Calculated properties

formula & space group & theory & remark & electron effective mass m* [m₀] \\
\hline
TaV2MoO6 & R3 & r2SCAN+rVV10 & doubtful & 1.22 \\
BeCd2Se3 & P3m1, No. 156 & HLE17 & - & 0.19 \\